DFT results

We ran r2SCAN on hexagonal SrIn₃ in P6₃/mmc and found that its electric field gradient V_zz at Sr is -0.47 ×10²¹ V/m², its quadrupole asymmetry parameter for strontium is 0.00, its Sr quadrupolar coupling constant C_Q (absolute value) is 3.47 MHz, its highest Sr NQR frequency is 0.578 MHz, its electric field gradient V_zz at In is 2.49 ×10²¹ V/m² and its quadrupole asymmetry parameter for indium is 0.64.
When orthorhombic Y₂Zn₂Ge₃ in Cmcm is calculated with r2SCAN, the electric field gradient V_zz at Zn is 3.24 ×10²¹ V/m², the quadrupole asymmetry parameter for zinc is 0.76, the Zn quadrupolar coupling constant C_Q (absolute value) is 9.55 MHz and the highest Zn NQR frequency is 2.63 MHz.
We ran r2SCAN+rVV10 on trigonal YMg₂Bi₂ in P3̄m1 and found that its electric field gradient V_zz at Y is -0.55 ×10²¹ V/m², its quadrupole asymmetry parameter for yttrium is 0.00, its electric field gradient V_zz at Mg is -0.15 ×10²¹ V/m², its quadrupole asymmetry parameter for magnesium is 0.00, its Mg quadrupolar coupling constant C_Q (absolute value) is 0.739 MHz and its highest Mg NQR frequency is 0.222 MHz.
We ran r2SCAN on Hf2TaB6 in P6/mmm and found that its electric field gradient V_zz at Hf is 8.81 ×10²¹ V/m², its quadrupole asymmetry parameter for hafnium is 0.00, its Hf quadrupolar coupling constant C_Q (absolute value) is 718 MHz, its highest Hf NQR frequency is 154 MHz, its electric field gradient V_zz at Ta is 13.0 ×10²¹ V/m² and its quadrupole asymmetry parameter for tantalum is 0.00.